Simulation summary

| Compound | Space group | Case | Method | Elastic shear modulus [GPa] | Modulus of elasticity [GPa] |
|---|---|---|---|---|---|
| cubic V3HO3 | Pm-3m | - | PBE | 153 | 384 |
| ScZrTaB6 | Amm2 | - | r2SCAN | 244 | 553 |
| Ni2Te3 | P63/mmc | - | r2SCAN | 20 | 52 |
| LuPt2Sn | P63/mmc | - | PBE | 49.6 | 132 |
| rhombohedral Gd3Al2CN3 | R3m | - | r2SCAN | 88 | 217 |
| orthorhombic Pr4Be3Si3B6 | Amm2 | - | PBE | 93 | 217 |
| hexagonal GdGa3 | P63/mmc | - | r2SCAN | 43.7 | 110 |
| KBe2AlF8 | C2/m | - | r2SCAN | 22 | 53 |
| defect chalcopyrite HgGa2Te4 | I-4 | - | r2SCAN | 18 | 45 |
| cubic TaRu2B | Fm-3m | - | r2SCAN | 90 | 244 |
| trigonal VO2F | P31 | - | r²SCAN+U | 43.3 | 92 |
| Ti4PdCd | P4/mmm | - | r2SCAN | 50 | 133 |
| rhombohedral Ga2Zr5N3 | R-3m | - | PBE | 99 | 245 |
| orthorhombic Ni5Ga3 | Pbam | nonmagnetic calculation | r2SCAN | 66 | 178 |
| K3Hg2Sc3O8 | P-1 | - | r2SCAN | 29 | 75 |
| SrNiGe | Pnma | - | r2SCAN | 28 | 72 |